DFT results

We ran PBE+D3(BJ) on SnTeO4 in Cmmm and found that its hole conductivity effective mass (directional harmonic mean) is 0.626 mₑ.
We ran PW91 on a sheet of HfSeTe and found that its electronic density of states near the Fermi level (within about 0.2 eV) is 0.231 states/eV per atom.